DFT results

Within r2SCAN meta-GGA, tetragonal K5V3O10 (P4_12_12, no. 92) is found to have a bulk modulus of 33 GPa.
rhombohedral Sc8AsP3Se4 (R-3m, no. 166) was studied in r2SCAN meta-GGA, where its colour CIELAB (L*) equals 60, its colour CIELAB (a*) equals -1, its colour CIELAB (b*) equals -6 and its colour CIELAB (C*) equals 6.